DFT results

triclinic Rb₂Li₂SiO₄ [P1̄], oxygen self-interstitial; r2SCAN; O–host binding energy for a single guest atom -0.44 eV; lattice volume expansion due to a single oxygen interstitial 1.9 Å^3; net spin moment change of the simulation cell after inserting one oxygen atom 0.00 μ_B
Hf15NbNi16Sn16 [I-43m], interstitial O; r2SCAN; O–host binding energy for a single guest atom 1.43 eV; lattice volume expansion due to a single oxygen interstitial 11.6 Å^3; net spin moment change of the simulation cell after inserting one oxygen atom 0.00 μ_B
tetragonal NaLi₃SiO₄ [I4₁/a], oxygen self-interstitial; r2SCAN; O–host binding energy for a single guest atom -1.23 eV; lattice volume expansion due to a single oxygen interstitial 9.2 Å^3; net spin moment change of the simulation cell after inserting one oxygen atom 0.00 μ_B
Rb8Nb2O9 [P-1], interstitial O; r2SCAN; O–host binding energy for a single guest atom 1.04 eV; lattice volume expansion due to a single oxygen interstitial 16.2 Å^3; net spin moment change of the simulation cell after inserting one oxygen atom 0.00 μ_B
monoclinic K₂VO₂(PO₄) [P2₁/m], oxygen self-interstitial; r2SCAN; O–host binding energy for a single guest atom -0.86 eV; lattice volume expansion due to a single oxygen interstitial 35.0 Å^3; net spin moment change of the simulation cell after inserting one oxygen atom 0.00 μ_B
SmCuO2 [R-3m], interstitial O; r2SCAN (remark: 4f moments left out); O–host binding energy for a single guest atom 0.95 eV; lattice volume expansion due to a single oxygen interstitial 1.2 Å^3; net spin moment change of the simulation cell after inserting one oxygen atom 2 μ_B; abs(ΔV) for one added O atom 1.2 Å^3
BaCu2O2 [I41/amd], interstitial O; r2SCAN; O–host binding energy for a single guest atom 0.64 eV; lattice volume expansion due to a single oxygen interstitial 4.6 Å^3; net spin moment change of the simulation cell after inserting one oxygen atom 0.00 μ_B; abs(ΔV) for one added O atom 4.6 Å^3
monoclinic Ba₂LaNbO₆ [P2₁/c], oxygen self-interstitial; r2SCAN; O–host binding energy for a single guest atom -0.38 eV; lattice volume expansion due to a single oxygen interstitial 7.7 Å^3; net spin moment change of the simulation cell after inserting one oxygen atom 0.00 μ_B